First-principles data

Rb2CaH4 (I4/mmm), ion: H, by: vacancy by the learned potential PET-MAD (on structures that it relaxed and DFT didn't) → H vacancy migration barrier from a machine-learned potential 0.44 eV, MLIP migration energy for three-dimensional vacancy-mediated H diffusion 0.85 eV